{"compound": "Rh2P on 6H-SiC(000-1)", "method": "r2SCAN with HSE06 band edges", "remark": "this method failed its lab check", "electron injection barrier [eV]": 0.74, "hole injection barrier [eV]": 2.17}
{"compound": "Mg on Ge(111)", "method": "r2SCAN with HSE06 band edges", "electron injection barrier [eV]": 0.53, "hole injection barrier [eV]": 0.13}
{"compound": "hexagonal MnBi(10-10) contact to tetragonal AlInAs2(100) [zincblende (110)]", "method": "r2SCAN+rVV10 with HSE06 band edges", "remark": "this method failed a lab check: a barrier's change between two metals on one substrate", "electron injection barrier [eV]": 0.51, "hole injection barrier [eV]": 0.89}
{"compound": "Pt3Sn(111) coating on V2O5(001)", "method": "r2SCAN+rVV10 with HSE06 band edges", "electron injection barrier [eV]": 0.54}
{"compound": "Ag(001) on MgTiO3(10−14) (ilmenite structure)", "method": "r2SCAN+rVV10 with HSE06 band edges", "electron injection barrier [eV]": 1.08}
{"compound": "IrSi on 3C-SiC(110)", "method": "r2SCAN with HSE06 band edges", "remark": "this method failed its lab check", "electron injection barrier [eV]": 1.10, "hole injection barrier [eV]": 1.12}
{"compound": "C49-TiSi2 on InP(110)", "method": "r2SCAN with HSE06 band edges", "remark": "this method failed a lab check: a barrier's change between two contacts on one III–V crystal; this method failed a lab check: a barrier's change between two nitrides or other such compounds on Si or Ge", "electron injection barrier [eV]": 0.42, "hole injection barrier [eV]": 0.91}
{"compound": "MgRh on 4H-SiC(0001)", "method": "r2SCAN with HSE06 band edges", "remark": "this method failed its lab check", "electron injection barrier [eV]": 1.32, "hole injection barrier [eV]": 1.81}
{"compound": "CsCl-type TiTc(100) contact to defect chalcopyrite ZnIn2Te4(100)", "method": "r2SCAN+rVV10 with HSE06 band edges", "remark": "this method failed a lab check: a barrier's change between two metals on one substrate", "electron injection barrier [eV]": 1.33, "hole injection barrier [eV]": 0.12}
{"compound": "CuZn(110) coating on BaO-terminated BaZrO3(001)", "method": "r2SCAN+rVV10 with HSE06 band edges", "electron injection barrier [eV]": 2.08}
{"compound": "Pnma Ir2Si(100) on F-43m SiGe(110)", "method": "r2SCAN+rVV10 with HSE06 band edges", "remark": "this method failed a lab check: a barrier's change between two metals on one substrate", "electron injection barrier [eV]": 0.89, "hole injection barrier [eV]": 0.12}
{"compound": "face-centered cubic Pd(111) contact to cubic BaSe(100)", "method": "r2SCAN+rVV10 with HSE06 band edges", "remark": "this method failed a lab check: a barrier's change between two metals on one substrate", "electron injection barrier [eV]": 1.02, "hole injection barrier [eV]": 1.64}
{"compound": "cubic ZrIr3(111) contact to hexagonal MoTe2(0001)", "method": "r2SCAN+rVV10 with HSE06 band edges", "remark": "this method failed a lab check: a barrier's change between two metals on one substrate", "electron injection barrier [eV]": 0.38, "hole injection barrier [eV]": 0.83}
{"compound": "1L MoSSe (Se side down)/NiSi2(110) interface", "method": "r2SCAN+rVV10 with HSE06 band edges", "remark": "this method failed a lab check: a barrier's change between two contacts, against spectra", "electron injection barrier [eV]": 1.203, "hole injection barrier [eV]": 0.744}
{"compound": "Zn(0001) coating on ZnO(11−20)", "method": "r2SCAN+rVV10 with HSE06 band edges", "electron injection barrier [eV]": 0.00}
{"compound": "S segregated on the Si site at the C49-TiSi2(021)/Si(110) contact interface", "system": "1.19×10¹⁴ per cm²", "method": "DFT-HSE06", "remark": "another sort of site lies lower; an idealized interface; the same calculation in r2SCAN failed its lab check", "n-type SBH [eV]": 0.55, "Schottky barrier height to p-type material, φBp [eV]": 0.60}